First-principles data

r2SCAN+rVV10 gives Au₂BiInSn (C2/m) a number of electrons in occupied 5s states per Sn atom of 1.7, a centre of gravity of the occupied Sn 5s states with respect to the Fermi energy of -7.00 eV, a number of electrons in occupied 5p states per Sn atom of 2.5, a centre of gravity of the occupied Sn 5p states with respect to the Fermi energy of -3.53 eV, a number of electrons in occupied 6s states per Bi atom of 1.9 and a centre of gravity of the occupied Bi 6s states with respect to the Fermi energy of -10.97 eV.

r2SCAN gives MoNb₅Ru₂ (I4/mmm) a number of electrons in occupied 4d states per Nb atom of 4.1, a centre of gravity of the occupied Nb 4d states with respect to the Fermi energy of -2.51 eV, a number of electrons in occupied 4d states per Mo atom of 5.3, a centre of gravity of the occupied Mo 4d states with respect to the Fermi energy of -2.24 eV, a number of electrons in occupied 4d states per Ru atom of 7.2 and a centre of gravity of the occupied Ru 4d states with respect to the Fermi energy of -3.06 eV.

r2SCAN+U predicts that BaCrO₈P₂ (C2/m) has a number of electrons in occupied 5p states per Ba atom of 6.0, a Ba 5p-band center vs. VBM (occupied states) of -10.46 eV, a number of electrons in occupied 3d states per Cr atom of 3.9, a Cr 3d-band center vs. VBM (occupied states) of -3.29 eV, a number of electrons in occupied 3p states per P atom of 1.0 and a P 3p-band center vs. VBM (occupied states) of -5.36 eV.

r2SCAN+rVV10 predicts that Ca2Ag2US6 (C2/m) has a number of electrons in occupied 4d states per Ag atom of 9.8, an Ag 4d-band center vs. VBM (occupied states) of -3.52 eV, a number of electrons in occupied 6d states per U atom of 2.9, a number of electrons in occupied 5f states per U atom of 2.8, a U 5f-band center vs. VBM (occupied states) of -1.57 eV and a number of electrons in occupied 3p states per S atom of 4.8.

r2SCAN predicts that Ni14RhZn (Amm2) has a number of electrons in occupied 3d states per Ni atom of 8.8, a centre of gravity of the occupied Ni 3d states with respect to the Fermi energy of -2.26 eV, a number of electrons in occupied 4d states per Rh atom of 8.5, a centre of gravity of the occupied Rh 4d states with respect to the Fermi energy of -3.12 eV, a number of electrons in occupied 3d states per Zn atom of 10 and a centre of gravity of the occupied Zn 3d states with respect to the Fermi energy of -7.45 eV.

r2SCAN+rVV10 predicts that AgBa₂O (P2₁/c) has a number of electrons in occupied 5p states per Ba atom of 5.9, a centre of gravity of the occupied Ba 5p states with respect to the Fermi energy of -14.06 eV, a number of electrons in occupied 4d states per Ag atom of 9.9, a centre of gravity of the occupied Ag 4d states with respect to the Fermi energy of -4.83 eV, a number of electrons in occupied 2p states per O atom of 5.3 and a centre of gravity of the occupied O 2p states with respect to the Fermi energy of -3.83 eV.

r2SCAN+U predicts that ZnFeSnO4 (P4122) has a number of electrons in occupied 5p states per Sn atom of 0.9, a Sn 5p-band center vs. VBM (occupied states) of -5.71 eV, a number of electrons in occupied 2p states per O atom of 5.2 and an O 2p-band center vs. VBM (occupied states) of -4.28 eV.

r2SCAN predicts that Hf₆In₂Mn (P6̄2m) has a number of electrons in occupied 5d states per Hf atom of 3.0, a centre of gravity of the occupied Hf 5d states with respect to the Fermi energy of -1.56 eV, a number of electrons in occupied 3d states per Mn atom of 5.8, a centre of gravity of the occupied Mn 3d states with respect to the Fermi energy of -2.30 eV, a number of electrons in occupied 5s states per In atom of 1.1 and a centre of gravity of the occupied In 5s states with respect to the Fermi energy of -5.98 eV.

r2SCAN+rVV10 gives calcium bismuthide (P3̄m1) a number of electrons in occupied 6s states per Bi atom of 1.8, a Bi 6s-band center vs. VBM (occupied states) of -10.26 eV, a number of electrons in occupied 6p states per Bi atom of 5.0 and a Bi 6p-band center vs. VBM (occupied states) of -1.69 eV.

r2SCAN+rVV10 predicts that C₁₅H₁₇F₂NO (P1̄) has a number of electrons in occupied 2p states per C atom of 2.8, a C 2p-band center vs. VBM (occupied states) of -5.26 eV, a number of electrons in occupied 1s states per H atom of 0.7, a H 1s-band center vs. VBM (occupied states) of -5.91 eV, a number of electrons in occupied 2p states per O atom of 4.3 and an O 2p-band center vs. VBM (occupied states) of -3.78 eV.

r2SCAN gives Ca₄N₈TaZr₃ (R3̄m) a number of electrons in occupied 4d states per Zr atom of 2.1, a centre of gravity of the occupied Zr 4d states with respect to the Fermi energy of -4.35 eV, a number of electrons in occupied 5d states per Ta atom of 2.8, a centre of gravity of the occupied Ta 5d states with respect to the Fermi energy of -4.82 eV, a number of electrons in occupied 2p states per N atom of 4.4 and a centre of gravity of the occupied N 2p states with respect to the Fermi energy of -3.90 eV.

r2SCAN predicts that SrY2Zn6 (P6/mmm) has a number of electrons in occupied 4d states per Y atom of 2.6, a centre of gravity of the occupied Y 4d states with respect to the Fermi energy of -1.78 eV, a number of electrons in occupied 3d states per Zn atom of 10 and a centre of gravity of the occupied Zn 3d states with respect to the Fermi energy of -7.20 eV.

r2SCAN gives Li₃Pd₂Sn (Fddd) a number of electrons in occupied 4d states per Pd atom of 9.5, a centre of gravity of the occupied Pd 4d states with respect to the Fermi energy of -3.04 eV, a number of electrons in occupied 5s states per Sn atom of 1.4, a centre of gravity of the occupied Sn 5s states with respect to the Fermi energy of -8.02 eV, a number of electrons in occupied 5p states per Sn atom of 3.3 and a centre of gravity of the occupied Sn 5p states with respect to the Fermi energy of -2.98 eV.

r2SCAN gives CaHf4(PO4)6 (R-3) a number of electrons in occupied 5d states per Hf atom of 1.7, a Hf 5d-band center vs. VBM (occupied states) of -3.90 eV, a number of electrons in occupied 3p states per P atom of 1.0, a P 3p-band center vs. VBM (occupied states) of -5.03 eV, a number of electrons in occupied 2p states per O atom of 5.0 and an O 2p-band center vs. VBM (occupied states) of -2.69 eV.

r2SCAN predicts that NiGe3P4 (I-42m) has a number of electrons in occupied 3d states per Ni atom of 8.9, a centre of gravity of the occupied Ni 3d states with respect to the Fermi energy of -2.49 eV, a number of electrons in occupied 4s states per Ge atom of 1.4, a centre of gravity of the occupied Ge 4s states with respect to the Fermi energy of -10.36 eV, a number of electrons in occupied 4p states per Ge atom of 2.4 and a number of electrons in occupied 3p states per P atom of 3.6.

r2SCAN gives CsFeH₆In (P312) a number of electrons in occupied 5p states per In atom of 1.7, an In 5p-band center vs. VBM (occupied states) of -3.92 eV, a number of electrons in occupied 1s states per H atom of 1.2 and a H 1s-band center vs. VBM (occupied states) of -3.73 eV.